Computed values

When Lu substituting for Ca in cubic CaSiO3 perovskite [Pm-3m] (1 in 8) is calculated with vdW-DF-cx (remark: doubtful: it includes the strain energy of another functional's geometry), the substitution energy is 2.46 eV. When Mn substituting for Ga in Ti2GaC MAX phase [P63/mmc] (1 in 8) is calculated with r²SCAN+rVV10, the substitution energy is 1.60 eV.